Computed values

compound & case & theory & remark & transition level above valence band of Al0.25Ga0.75N (+2/+1) [eV] & transition level above valence band of Al0.25Ga0.75N (+1/0) [eV] \\
\hline
Ga3-coordinated Se that takes the place of an N dangling-bond atom near the interface of Si3N4 deposited on polar-face Al0.25Ga0.75N & at a depth of 1.0 Å in Al0.25Ga0.75N, measured from interface 2 between its N face (000-1) and Si3N4 & DFT-HSE06 & one site in one model; this method missed its lab check & 1.05 & 1.26 \\